DFT results

With r²SCAN, we obtain for vanadium on the Ta site in cubic TaTlF6 (space group Fm-3m, no. 225) (substitution level 1/4) a substitution energy of 3.49 eV.